formula	space group	theory	calculated Eg^SOC [eV]
Mg2Pd3Sn	Cmmm, #65	r²SCAN	0.00